DFT results

[LDA] tetragonal (P42/nmc) ZrO2 co-doped with Al on 12.5% and Si on 6.25% of the cation sites, with compensating vacancies on 3.12% of the O sites, stress-free, one quasi-random Zr26Al4Si2O62 cell (remark: the same calculation in r2SCAN+rVV10 missed its lab check): mean static dielectric constant at fixed strain = 32.7, lowest principal low-frequency permittivity at constant strain, electronic plus ionic = 20.8, intermediate principal low-frequency dielectric constant at constant strain, ionic plus electronic = 31.7, highest principal static k value at fixed strain = 45.6
[rev-vdW-DF2] Mo/Si-terminated tetragonal MoSi2(110) surface with an adsorbed CH3 layer, 1.25 nm² cell (remark: the surface itself rearranges): work function Φ at 8.8 nm⁻² = 4.20 eV, average Bader charge per adsorbate at a coverage of 8.8 nm⁻² = -0.56 e, work function Φ at 9.6 nm⁻² = 4.25 eV, average Bader charge per adsorbate at a coverage of 9.6 nm⁻² = -0.55 e, work function Φ at 10.4 nm⁻² = 4.12 eV, average Bader charge per adsorbate at a coverage of 10.4 nm⁻² = -0.50 e
[r2SCAN] amorphous indium gallium zinc oxide with an atomic ratio of In:Ga:Zn = 1:4:1, Ga atom (bonded to 4 O; 3.43 Å from the defect) at interstitial H (charge +1; as a hydroxyl; nearest metals Ga at 2.5 Å, Ga at 2.5 Å, Ga at 2.7 Å, Ga at 2.7 Å and Ga at 2.8 Å) (remark: such values missed their lab check; a learned potential made the glass): ⁷¹Ga QCC (C_Q) = 16.8 MHz, η (EFG) = 0.24
[transition-state theory on r²SCAN+rVV10] a-SiO2 with an OH site density of 4.1 sites/nm², diethyl sulfide adsorbed, 1.45 nm² cell, gas at 10 Pa (remark: not checked against measurements; one patch of a glass that a learned potential made; the slab has a lower form): log10 of the equilibrium fractional coverage of the molecular (non-dissociated) precursor state at 250 °C, ignoring its reactions = -3.4
[optB88-vdW//PBE0-D3(BJ)] the gas-phase reaction Ti(CH3)2Cp2 → TiCp2 + C2H6 (remark: not checked against measurements): reaction enthalpy at 298 K = 59.9 kJ/mol
[HSE06 on r²SCAN geometries] amorphous Ga2O3, O atom (bonded to 3 Ga; 2.66 Å from the defect) (the lower in coupling of 2 such) at an O vacancy holding one H (charge +1; as H on metal; the missing O was bonded to 3 Ga; nearest metals Ga at 1.7 Å, Ga at 1.9 Å, Ga at 2.5 Å, Ga at 3.1 Å and Ga at 3.5 Å) (remark: such values missed their lab check; a learned potential made the glass): C_Q(¹⁷O) = 3.71 MHz
[rev-vdW-DF2] *CH2C(O)CHC(CH)O → *CH2C(O)CHC(C)O + *H over Rh(211): C–H distance in the transition state, breaking bond = 1.46 Å, abs(ν_imag) at the TS, rigid slab = 595 cm⁻¹, net Bader charge of the adsorbate at the transition state = -1.02 e, zero-point energy correction to the forward activation energy = -0.16 eV
[B2GP-PLYP-D3(BJ)//ωB97X-D3(BJ)] formation of the NbI4⁺/I⁻ ion pair in electron collisions with free NbI5 molecules (remark: not checked against measurements): thermochemical reaction threshold ΔE(0 K) = 5.58 eV